Computed values

Calculations on C3Ge3Si2 in Pmm2 with DFT (PBEsol) yield an enthalpy of formation of 0.32 eV/atom. With hybrid DFT (HSE06), we obtain for Rb2Mg2PAs in P4mm a calculated direct band gap of 2.093 eV. Calculations on AuInSe2 in R3m (at the lattice parameters of TlInSe2) with hybrid DFT (HSE06) yield a calculated energy band gap of 0.00 eV. Calculations on K3LuNb2O8 in P-3m1 with hybrid DFT (HSE06) yield a calculated energy band gap of 6.01 eV. With SevenNet-0 (machine-learned potential), we obtain for Ag2CdSiSSe3 in Cm ((001) plane strained biaxially by +2%) a volume per atom of 25.9 Å³ per atom. With PET-MAD-S 1.6 (machine-learned potential), we obtain for ZnMoN2 in P63mc (+3% biaxial strain in the (10-10) plane, other dimensions held) a lowest q = 0 optical phonon frequency ν_opt (minus sign if imaginary) of 64.06 1/cm. Calculations on GaIn2P3 in Imm2 with DFT (PBEsol) yield a volume per atom of 23.5 Å³ per atom. With DFT (PBEsol), we obtain for Ti2C in P-3m1 a volume per atom of 12.9 Å³ per atom. Calculations on MgZn3SSe3 in Pmm2 with DFT (PBEsol) yield a volume per atom of 22.4 Å³ per atom. With HSE06+D3(BJ), we obtain for In4Se3S in Cm an electron effective mass of 0.13 m_e. With hybrid DFT (HSE06), we obtain for Pb3CdTe4 in Pmmm ((001) plane strained biaxially by +1%) a strain-induced change in total energy of 1.637 meV atom⁻¹ and a mean in-plane stress σ∥ (positive = tensile) of 0.793 GPa. With DFT (PBEsol), we obtain for zinc-blende ZnSe in F-43m (uniaxially strained by +3% along [001], zero transverse strain) a strain-induced change in total energy of 5.461 meV atom⁻¹ and a longitudinal stress in uniaxial tension (+) or compression (−) of 2.578 GPa. With GFN1-xTB (tight binding), we obtain for In5As4Sb in I-4 a volume per atom of 29.3 Å³ per atom. Calculations on ZnSiO3 (zinc metasilicate) in C2/m with mBEEF (remark: doubtful) yield an orientationally averaged effective hole mass (harmonic average) of 1.284 m_e. Calculations on ZrTiTa4Mo6 in C2/m (external pressure of 5 GPa) with DFT (r2SCAN) yield a density of states within about 0.4 eV of the Fermi energy of 0.969 states/eV per atom. Calculations on MoWS6 in P4/n with DFT (r2SCAN) (remark: doubtful: it relaxed to a cell whose proportions differ from the given one's by over 8%) yield a lowest q = 0 optical phonon frequency ν_opt (minus sign if imaginary) of 20.45 1/cm.